Compound	Symmetry	System	Method	a-axis lattice constant [Å]	Unit-cell edge length b [Å]	c lattice constant [Å]	Average nearest-neighbor distance at the 4-coordinate dopant site [Å]	Relative change in volume per atom [%]
GaAl3B2N6	Cm	Zn substituting for Al (site 3 of 3), 1 in 9	PBEsol	10.92	2.909	7.034	1.965	0.482